GaBr2 (C2/m), at 1.5 GPa by LAK -> optical absorption threshold at 10 per micron 3.626 eV, reflectivity at 589 nm 13.67 %, n(589 nm) 2.173, k at 589 nm 0.000, n(193 nm) 2.132, k at 193 nm 0.965
ordered Ga0.4Al0.6N (Imm2) by HSE06 hybrid DFT -> atomic volume 11 A^3/atom
LuInGe2O7 (C2/m), lattice fixed to that of InScGe2O7 by HSE06 hybrid DFT (remark: doubtful: a control may not isolate what it is meant to, or may not be quite as described) -> calculated minimum vertical band gap 4.927 eV
intermetallic Ti3Co5 (Cmmm), -0.5% uniaxial strain parallel to [001] by r2SCAN meta-GGA -> magnetic moment per atom 0.2 μ_B/atom
ordered Hg0.2Zn0.4Cd0.4S0.2Te0.8 (P1), ordered P1 structure with 56% unlike-atom pairs by HSE06 hybrid DFT -> E_f -0.6 eV/atom
Sc2GeO5 (C2/c) by HSE06 hybrid DFT -> electron band mass 0.68 m₀
barium copper phosphide Ba3Cu2P4 (C2/m) by r2SCAN meta-GGA -> atomic volume 23 A^3/atom
SnHfSe2Te2 (P3m1) by r2SCAN+D3(BJ) -> atomic volume 29 A^3/atom
intermetallic Au5Cu4Bi (P3m1) by r2SCAN meta-GGA -> DOS near EF (about ±0.2 eV) 0.324 states/eV per atom
Ti2Ir3CuSi4 (P-4m2) by GGA-PBEsol -> atomic volume 15 A^3/atom
fcc elemental iron (Fm-3m), -1% uniaxial strain parallel to [110] by PBEsol+DMFT -> calculated E_gap 0.0 eV; vs measured: unstrained Fe (gamma, Fm-3m): band gap 0 eV (metallic, no gap)
intermetallic RuRhNiIr (Cmm2) by r2SCAN meta-GGA -> atomic volume 13 A^3/atom
ordered Mg0.25Cd0.5Zn0.25S (P-42m) by GGA-PBEsol -> atomic volume 23 A^3/atom
intermetallic HfPdCdAl (F-43m) by GGA-PBEsol (remark: without LO-TO splitting) -> maximum zone-center phonon frequency (no LO-TO splitting) 217 cm-1
CaAsP (Pna21) by mBEEF -> electron band mass 1.07 m₀
calcium vanadium oxide Ca3V2O7 (I4/mmm) by GGA-PBEsol -> DOS near EF (about ±0.4 eV) 0.285 states/eV per atom